{"formula": "a-HfO₂ (6.7 OH/nm²)", "case": "surface O atom (bonded to H and 3 Hf; 1.6 Å below the adsorbate-free surface's top heavy atom) beside the adsorbed product of the step O-H* + Ta(NMe2)5 → O-Ta(NMe2)4* + HNMe2, areal coverage of 0.84 per square nanometer", "xc": "r²SCAN on r²SCAN+rVV10 geometries", "remark": "one small patch, and a learned potential made the glass; the product may have lower forms", "ground-state q_Bader(O) [e]": -1.35, "Bader charge of O with the core hole (hole charge included) [e]": -0.84}